## Ga2Al2NP3 [P3m1], (11-20) surface, 7.3 Å film
HSE06 results
calculated smallest direct gap: 2.532 eV

## Sc6IrTe2 [P31m], Cl substituting for Te, 1 in 12
PBEsol results
electronic density of states near the Fermi level (within about 0.4 eV): 0.991 states/eV per atom

## orthorhombic ScZr5Rh6 [Cmmm], (010) surface, 6.9 Å film
HSEsol results
electronic density of states near the Fermi level (within about 0.2 eV): 0.472 states/eV per atom

## monoclinic Sr2PtZn [P2_1/m], (100) surface, 11.5 Å film
vdW-DF2 results
E_vac − EF: 3.35 eV

## B2 TiCo [Pm-3m], Sb substituting for Ti, 1 in 16
PBEsol+DMFT results
largest persistent d-electron local moment in the paramagnet: 0.603 μ_B
largest unscreened (instantaneous) d-shell local moment: 1.625 μ_B

## hexagonal Mn3Sn [P6_3/mmc], (0001) surface, 4.2 Å film
r2SCAN results
remark: doubtful: it includes the strain energy of another functional's geometry
surface formation energy: 0.90 J/m²

## CdHgSe2 [Cm], (010) surface, 10.8 Å film
PBEsol results
calculated smallest direct gap: 0.712 eV

## monoclinic Mg3ZnAl [C2/m], (110) surface, 12.5 Å film
HSE06 results
E_vac − EF: 3.70 eV

## RbKSe5 [Cm]
rev-vdW-DF2 results
calculated energy gap: 0.86 eV

## cubic ScHfRhCo [F-43m], (110) surface, 4.5 Å film
HSE06 results
calculated energy gap: 0.00 eV

## rhombohedral RbIrTe2 [R-3m], (11-20) surface, 4.1 Å film
TASK results
remark: doubtful
E_vac − EF: 3.16 eV

## orthorhombic MnCo [Pmma], (100) surface, 5.8 Å film
PBEsol results
remark: doubtful
electronic density of states near the Fermi level (within about 0.2 eV): 1.327 states/eV per atom
degree of spin polarisation around EF: 12.10 %
largest on-site spin moment: 1.918 μ_B